First-principles data

* EuIr4B4 (P42/n, #86): DFT (r2SCAN) absorption of a small sphere in water (400 to 700 nm) 12 μm²/μm³, absorption of a small sphere in water (700 to 1350 nm) 5.1 μm²/μm³
* Y2NiRh3 (R-3m): DFT (r2SCAN) absorption of a small sphere in water (400 to 700 nm) 14 μm²/μm³, absorption of a small sphere in water (700 to 1350 nm) 3.7 μm²/μm³
* Ca2AgZn3Al4 (P-4m2, #115): DFT (r2SCAN) absorption of a small sphere in water (400 to 700 nm) 17 μm²/μm³, absorption of a small sphere in water (700 to 1350 nm) 6.2 μm²/μm³
* EuRu2P2 (I4/mmm): DFT (r2SCAN) absorption of a small sphere in water (400 to 700 nm) 17 μm²/μm³, absorption of a small sphere in water (700 to 1350 nm) 7.1 μm²/μm³
* MnSi2 (P4/mmm, #123): DFT (r2SCAN) absorption of a small sphere in water (400 to 700 nm) 7.5 μm²/μm³, absorption of a small sphere in water (700 to 1350 nm) 3.8 μm²/μm³
* Zr3Pd2CuZn3 (P-62m): DFT (r2SCAN) absorption of a small sphere in water (400 to 700 nm) 16 μm²/μm³, absorption of a small sphere in water (700 to 1350 nm) 4.4 μm²/μm³
* Ca3Au2Sb2 (C2/m, #12): r2SCAN+rVV10 absorption of a small sphere in water (400 to 700 nm) 15 μm²/μm³, absorption of a small sphere in water (700 to 1350 nm) 9.1 μm²/μm³
* CoPt4 (I4/mmm, #139): DFT (r2SCAN) absorption of a small sphere in water (400 to 700 nm) 12 μm²/μm³, absorption of a small sphere in water (700 to 1350 nm) 2.6 μm²/μm³
* Sc6Sn2CN (P4/mmm): DFT (r2SCAN) absorption of a small sphere in water (400 to 700 nm) 13 μm²/μm³, absorption of a small sphere in water (700 to 1350 nm) 5.5 μm²/μm³
* LaSbOSe2 (P4/nmm): r2SCAN+rVV10 absorption of a small sphere in water (400 to 700 nm) 23 μm²/μm³, absorption of a small sphere in water (700 to 1350 nm) 3.6 μm²/μm³
* LaPd4Ag (F-43m, #216): DFT (r2SCAN) absorption of a small sphere in water (400 to 700 nm) 17 μm²/μm³, absorption of a small sphere in water (700 to 1350 nm) 6.3 μm²/μm³
* La2Rh4Ge3 (Cmce, #64): DFT (r2SCAN) absorption of a small sphere in water (400 to 700 nm) 14 μm²/μm³, absorption of a small sphere in water (700 to 1350 nm) 5.4 μm²/μm³
* RuAgAs (P4/nmm, #129): DFT (r2SCAN) absorption of a small sphere in water (400 to 700 nm) 14 μm²/μm³, absorption of a small sphere in water (700 to 1350 nm) 3.1 μm²/μm³
* Ag5Te4 (I4/m, #87): DFT (r2SCAN) absorption of a small sphere in water (400 to 700 nm) 18 μm²/μm³, absorption of a small sphere in water (700 to 1350 nm) 13 μm²/μm³
* Pd2Pt3Ga (C2/m, #12): DFT (r2SCAN) absorption of a small sphere in water (400 to 700 nm) 16 μm²/μm³, absorption of a small sphere in water (700 to 1350 nm) 3.2 μm²/μm³
* Mg3Zn2In (Cmmm): DFT (r2SCAN) absorption of a small sphere in water (400 to 700 nm) 8.1 μm²/μm³, absorption of a small sphere in water (700 to 1350 nm) 0.90 μm²/μm³
* Nb3Sb (Pm-3n, #223): DFT (r2SCAN) absorption of a small sphere in water (400 to 700 nm) 9.9 μm²/μm³, absorption of a small sphere in water (700 to 1350 nm) 3.6 μm²/μm³
* CaRuIn4 (Cmcm, #63): DFT (r2SCAN) absorption of a small sphere in water (400 to 700 nm) 18 μm²/μm³, absorption of a small sphere in water (700 to 1350 nm) 4.9 μm²/μm³
* MgAg4Sn (Cmmm): DFT (r2SCAN) absorption of a small sphere in water (400 to 700 nm) 15 μm²/μm³, absorption of a small sphere in water (700 to 1350 nm) 4.4 μm²/μm³
* Ba2ScP2 (Ibam): r2SCAN+rVV10 absorption of a small sphere in water (400 to 700 nm) 7.4 μm²/μm³, absorption of a small sphere in water (700 to 1350 nm) 11 μm²/μm³
* Y3Pd2 (P4/mbm, #127): DFT (r2SCAN) absorption of a small sphere in water (400 to 700 nm) 25 μm²/μm³, absorption of a small sphere in water (700 to 1350 nm) 5.5 μm²/μm³
* SrPt2Zn2 (I4/mmm, #139): DFT (r2SCAN) absorption of a small sphere in water (400 to 700 nm) 22 μm²/μm³, absorption of a small sphere in water (700 to 1350 nm) 5.2 μm²/μm³
* Zr2MoCu (Fm-3m, #225): DFT (r2SCAN) absorption of a small sphere in water (400 to 700 nm) 14 μm²/μm³, absorption of a small sphere in water (700 to 1350 nm) 3.4 μm²/μm³
* Pt9Cu2In (P4/mmm): DFT (r2SCAN) absorption of a small sphere in water (400 to 700 nm) 15 μm²/μm³, absorption of a small sphere in water (700 to 1350 nm) 2.9 μm²/μm³